underdense amorphous InGaZnO4 of density 5.53 g/cm³, Zn atom (bonded to 5 O; 3.93 Å from the defect) at interstitial H (charge +1; as a hydroxyl; nearest metals Zn at 2.3 Å, Ga at 2.5 Å, In at 2.6 Å, Zn at 2.8 Å and In at 2.9 Å) by DFT-r2SCAN (remark: not checked against measurements; a learned potential made the glass; without the cell's charged background, about 0.2 eV higher per unit of positive charge; with the core hole its sign may differ) => initial-state Zn 1s binding-energy shift (relative to its element's mean in the defect-free film) -0.48 eV, initial-state Zn 1s binding-energy shift (relative to the same atom without the defect) 0.20 eV
amorphous In-Zn oxide (In:Zn = 1:3), Zn atom (bonded to 4 O; 3.82 Å from the defect) at an O vacancy holding one H (charge +1; as H on metal; the missing O was bonded to 1 In and 3 Zn; nearest metals Zn at 1.7 Å, In at 2.1 Å, Zn at 2.2 Å, Zn at 2.5 Å and Zn at 3.1 Å) by DFT-r2SCAN (remark: not checked against measurements; a learned potential made the glass; without the cell's charged background, about 0.2 eV higher per unit of positive charge; with the core hole its sign may differ) => initial-state Zn 1s binding-energy shift (relative to its element's mean in the defect-free film) 0.06 eV, initial-state Zn 1s binding-energy shift (relative to the same atom without the defect) 0.32 eV